PBEsol predicts that the (11-20) surface of Ti2RhNiSb2 [R3m] (8.4 Å film) has an electronic density of states near the Fermi level (within about 0.2 eV) of 0.688 states/eV per atom.

PBEsol gives the (10-10) surface of Zr<sub>3</sub>PtNi<sub>2</sub>Zn<sub>3</sub> [P-62m] (12.0 Å thick film) an electronic density of states near the Fermi level (within about 0.2 eV) of 0.795 states/eV per atom.

r2SCAN gives the (110) surface of GaSn2Bi [I-42d] (4.5 Å film) an electronic density of states near the Fermi level (within about 0.2 eV) of 0.359 states/eV per atom.

r2SCAN+SOC gives the (010) surface of Ca<sub>3</sub>Pt<sub>4</sub>Si<sub>2</sub> [C2/m] (6.4 Å thick film) an electronic density of states near the Fermi level (within about 0.2 eV) of 0.464 states/eV per atom.

HSE06 gives the (110) surface of VWGe<sub>4</sub> [P4/mmm] (9.3 Å thick film) an electronic density of states near the Fermi level (within about 0.2 eV) of 0.298 states/eV per atom, a spin polarisation near the Fermi level of -3.17 % and a maximum site-projected spin moment of 2.567 μ_B.

rVV10 gives PdTaF<sub>6</sub> [C2/m] (remark: doubtful: the average over energy may be far from the value at the Fermi level itself, and can even change the other way) an electronic density of states near the Fermi level (within about 0.2 eV) of 0.793 states/eV per atom.

optB86b-vdW gives the (010) surface of ScIrO<sub>4</sub> [P2<sub>1</sub>/c] (7.6 Å thick film) an electronic density of states near the Fermi level (within about 0.2 eV) of 0.527 states/eV per atom.

PBEsol predicts that the (100) surface of CaRu<sub>2</sub>As<sub>2</sub> [I4/mmm] (4.2 Å thick film) has an electronic density of states near the Fermi level (within about 0.2 eV) of 1.096 states/eV per atom.

SOGGA predicts that the (001) surface of NiBi<sub>2</sub>O<sub>6</sub> [P4<sub>2</sub>/mnm] (9.8 Å thick film) has an electronic density of states near the Fermi level (within about 0.2 eV) of 0.462 states/eV per atom, a spin polarisation near the Fermi level of -39.89 % and a maximum site-projected spin moment of 0.129 μ_B.

HISS gives the (11-20) surface of Sn<sub>4</sub>SbP<sub>2</sub> [R-3m] (10.2 Å thick film) an electronic density of states near the Fermi level (within about 0.2 eV) of 0.243 states/eV per atom.

HISS gives the (110) surface of CaY<sub>2</sub>Ru [P4/mmm] (12.0 Å thick film) (remark: doubtful) an electronic density of states near the Fermi level (within about 0.2 eV) of 0.809 states/eV per atom.

HSE06 predicts that the (11-20) surface of Pt<sub>2</sub>NiGe<sub>4</sub> [R-3m] (5.9 Å thick film) has an electronic density of states near the Fermi level (within about 0.2 eV) of 0.362 states/eV per atom.

r2SCAN predicts that V<sub>2</sub>CoNi<sub>2</sub>Si<sub>4</sub> [I4mm] has an electronic density of states near the Fermi level (within about 0.2 eV) of 0.541 states/eV per atom, a Voigt–Reuss–Hill shear modulus of 56.73 GPa, a VRH-averaged elastic modulus E of 154.2 GPa, an elastic tensor component C<sub>11</sub> of 289.8 GPa, an elastic tensor component C<sub>12</sub> of 110.9 GPa and an elastic tensor component C<sub>13</sub> of 139.4 GPa.

PBEsol gives the (11-20) surface of WTi<sub>2</sub>VC<sub>4</sub> [R3m] (6.0 Å thick film) an electronic density of states near the Fermi level (within about 0.2 eV) of 0.485 states/eV per atom.

PBEsol gives the (100) surface of Ge<sub>5</sub>Si<sub>3</sub>C<sub>2</sub> [Imm2] (3.6 Å thick film) an electronic density of states near the Fermi level (within about 0.2 eV) of 0.194 states/eV per atom.

r2SCAN predicts that MgIn<sub>2</sub> [Cm] has an electronic density of states near the Fermi level (within about 0.2 eV) of 0.413 states/eV per atom.

r2SCAN gives the (110) surface of CoNi<sub>2</sub>Sn<sub>4</sub> [C2/m] (11.3 Å thick film) an electronic density of states near the Fermi level (within about 0.2 eV) of 0.605 states/eV per atom.

HSE06 predicts that the (010) surface of Hf3ZrC2N2 [C2/m] (4.9 Å film) has an electronic density of states near the Fermi level (within about 0.2 eV) of 0.228 states/eV per atom.

HSE06 predicts that the (100) surface of SrScAs [P4/nmm] (14.9 Å film) has an electronic density of states near the Fermi level (within about 0.2 eV) of 0.480 states/eV per atom.

HSE06 predicts that the (010) surface of LaAu3As2 [P-1] (14.1 Å film) has an electronic density of states near the Fermi level (within about 0.2 eV) of 0.111 states/eV per atom.

HSE06 predicts that the (10-10) surface of BaRh<sub>2</sub>In [P6<sub>3</sub>/mmc] (4.0 Å thick film) (remark: doubtful) has an electronic density of states near the Fermi level (within about 0.2 eV) of 0.823 states/eV per atom.

PBEsol+D3(BJ) gives La2InGa [P4/mmm] an electronic density of states near the Fermi level (within about 0.2 eV) of 0.634 states/eV per atom and a ⟨v<sub>F</sub>⟩ of 3.262 10⁵ m/s.

HSE06 gives the (100) surface of Ta<sub>6</sub>VFe [I4/mmm] (8.9 Å thick film) an electronic density of states near the Fermi level (within about 0.2 eV) of 0.680 states/eV per atom.

HSE06 predicts that the (11-20) surface of Zr<sub>2</sub>S [P-3m1] (10.6 Å thick film) has an electronic density of states near the Fermi level (within about 0.2 eV) of 0.471 states/eV per atom.

r2SCAN+D3(BJ)-ATM+SOC predicts that the (110) surface of ZrTi<sub>3</sub>V<sub>2</sub>C<sub>6</sub> [C2/m] (8.7 Å thick film) has an electronic density of states near the Fermi level (within about 0.2 eV) of 0.350 states/eV per atom.

r2SCAN gives TaVB<sub>3</sub> [Cmcm] an electronic density of states near the Fermi level (within about 0.2 eV) of 0.319 states/eV per atom.

r2SCAN gives the (110) surface of In3Se2S2 [C2/m] (3.7 Å film) an electronic density of states near the Fermi level (within about 0.2 eV) of 0.672 states/eV per atom.

PBEsol gives a slab model of the (100) surface of Zr<sub>2</sub>ZnAl (~11 Å thick ({110} of the parent tetragonal lattice)) an electronic density of states near the Fermi level (within about 0.2 eV) of 0.982 states/eV per atom.

PBEsol+SOC predicts that the (10-10) surface of Mg<sub>2</sub>MnNi<sub>3</sub> [P6<sub>3</sub>/mmc] (4.2 Å thick film) has an electronic density of states near the Fermi level (within about 0.2 eV) of 0.814 states/eV per atom, a maximum site-projected spin moment of 3.105 μ_B and a maximum absolute site-resolved orbital moment m<sub>orb</sub> of 0.029 μ_B.

r2SCAN gives the (101) surface of TiW<sub>2</sub> [I4/mmm] (11.9 Å thick film) an electronic density of states near the Fermi level (within about 0.2 eV) of 0.796 states/eV per atom.

PBEsol gives the (100) surface of SrNiGe<sub>3</sub> [I4mm] (4.3 Å thick film) an electronic density of states near the Fermi level (within about 0.2 eV) of 0.683 states/eV per atom.

HSE06 predicts that Hf<sub>2</sub>ZnIn [P4/mmm] has an electronic density of states near the Fermi level (within about 0.2 eV) of 0.695 states/eV per atom.